First-principles data

crystal & symmetry & system & method & remark & formation energy [eV per atom] \\
\hline
W$_{3}$ZrSi$_{5}$ & Cm & - & PBEsol & - & -0.31 \\
ZrTiN$_{2}$ & C2/m & - & PET-OMat-S (machine-learned potential) & - & -1.75 \\
vacancy-ordered double perovskite Cs$_{2}$SnI$_{6}$ & - & - & PBE+D3(BJ) & - & -1.26 \\
Sc$_{2}$CO & P-6m2 & - & MACE-MPA-0 (machine-learned potential) & - & -1.87 \\
In$_{3}$P$_{2}$As & Cm & 50% unlike-species pairs, Cm ordering & LDA & doubtful: it includes the strain energy of another functional's geometry & -0.20 \\
Li$_{2}$PbSnTe$_{4}$ & I-4 & - & PET-OMAD-S (machine-learned potential) & - & -0.42 \\
Al$_{8}$Se$_{5}$S$_{3}$ & Cm & - & r²SCAN+D3(BJ) & - & -0.90 \\
IrAgCu4 & Pm & - & PBE & - & 0.12 \\